{"compound": "Ca2HgCdS4", "space_group": "R-3m", "method": "r²SCAN+rVV10", "formation energy [eV per atom]": -1.4}